{"compound": "CrN2Ta", "space_group": "P6_3/mmc", "method": "DFT-r2SCAN", "calculated density [g/cm3]": 11.05, "energy relative to the most stable decomposition products [meV per atom]": 39, "cohesive energy [eV/atom]": 6.31, "density of states at the Fermi level [per eV per atom]": 0.06}
{"compound": "CaCdMgP2", "space_group": "P3m1", "method": "DFT-r2SCAN", "calculated density [g/cm3]": 3.63, "energy relative to the most stable decomposition products [meV per atom]": -8, "cohesive energy [eV/atom]": 3.28}